Calculated properties

We ran DFT-PBE on the (100) surface of MgTa2O6 (space group P42/mnm) (7.2 Å film) and found that its average nearest-neighbor distance is 1.928 Å, its height difference between the highest and lowest nuclei in the film is 6.884 Å and its shortest nearest-neighbor distance is 1.828 Å.
When Rb2SbCl6(111) (space group Fm-3m) (17.5 Å thick film) is calculated with DFT-PBEsol, the average nearest-neighbor distance is 2.727 Å, the height difference between the highest and lowest nuclei in the film is 14.56 Å and the shortest nearest-neighbor distance is 2.504 Å.